DFT results

crystal  symmetry  theory  result
BiGa3In  C2/m  r2SCAN  unscreened plasma energy of free electrons 5.62 eV; least unscreened plasma energy over polarisations 4.34 eV; lowest plasmon 13.08 eV; plasmonic quality −ε1/ε2 at 633 nm 1.3; sunlight absorbed by an opaque piece 17 %; daylight through a 10 nm film 12 %
Y2Rh3In  P-3m1  r2SCAN  unscreened plasma energy of free electrons 3.04 eV; lowest plasmon 12.18 eV; plasmonic quality −ε1/ε2 at 633 nm 0.31; sunlight absorbed by an opaque piece 42 %; daylight through a 10 nm film 37 %; width of hyperbolic range 0.00 eV
Ga4CoLa  Pmma  r2SCAN  unscreened plasma energy of free electrons 2.23 eV; least unscreened plasma energy over polarisations 1.85 eV; lowest plasmon 13.99 eV; sunlight absorbed by an opaque piece 41 %; daylight through a 10 nm film 17 %; width of hyperbolic range 0.00 eV
CuIr5Sc6  Immm  r2SCAN  unscreened plasma energy of free electrons 3.83 eV; least unscreened plasma energy over polarisations 3.12 eV; lowest plasmon 12.82 eV; plasmonic quality −ε1/ε2 at 633 nm 0.57; sunlight absorbed by an opaque piece 39 %; daylight through a 10 nm film 40 %
TiNiAl2  P4/mmm  r2SCAN  unscreened plasma energy of free electrons 4.34 eV; least unscreened plasma energy over polarisations 4.20 eV; lowest plasmon 17.59 eV; plasmonic quality −ε1/ε2 at 633 nm 0.09; sunlight absorbed by an opaque piece 43 %; daylight through a 10 nm film 28 %
GaAu6Y2  P-3m1  r2SCAN  unscreened plasma energy of free electrons 4.76 eV; least unscreened plasma energy over polarisations 4.23 eV; lowest plasmon 11.30 eV; plasmonic quality −ε1/ε2 at 633 nm 0.84; sunlight absorbed by an opaque piece 29 %; daylight through a 10 nm film 29 %
Zn4SrBa5  P4/mmm  r2SCAN  unscreened plasma energy of free electrons 3.07 eV; least unscreened plasma energy over polarisations 1.90 eV; lowest plasmon 7.98 eV; plasmonic quality −ε1/ε2 at 633 nm 0.61; sunlight absorbed by an opaque piece 36 %; daylight through a 10 nm film 40 %
NiMn3V4  Pmmm  r2SCAN  unscreened plasma energy of free electrons 4.40 eV; least unscreened plasma energy over polarisations 4.05 eV; lowest plasmon 15.39 eV; sunlight absorbed by an opaque piece 44 %; daylight through a 10 nm film 23 %; width of hyperbolic range 0.00 eV
Ga5Cu2Ba  Immm  r2SCAN  unscreened plasma energy of free electrons 5.07 eV; least unscreened plasma energy over polarisations 4.38 eV; lowest plasmon 12.51 eV; plasmonic quality −ε1/ε2 at 633 nm 0.31; sunlight absorbed by an opaque piece 33 %; daylight through a 10 nm film 16 %
Pt2Ca2As  Immm  r2SCAN  unscreened plasma energy of free electrons 4.02 eV; least unscreened plasma energy over polarisations 0.47 eV; lowest plasmon 11.97 eV; plasmonic quality −ε1/ε2 at 633 nm 0.11; sunlight absorbed by an opaque piece 49 %; daylight through a 10 nm film 38 %
In2RhNiMg2Li2  P-4m2  r2SCAN  unscreened plasma energy of free electrons 6.29 eV; least unscreened plasma energy over polarisations 6.04 eV; lowest plasmon 12.66 eV; plasmonic quality −ε1/ε2 at 633 nm 0.85; sunlight absorbed by an opaque piece 31 %; daylight through a 10 nm film 43 %
Ba2SbAs2  P4/mbm  r²SCAN+rVV10  unscreened plasma energy of free electrons 2.55 eV; least unscreened plasma energy over polarisations 2.22 eV; lowest plasmon 11.36 eV; sunlight absorbed by an opaque piece 55 %; daylight through a 10 nm film 34 %; width of hyperbolic range 0.00 eV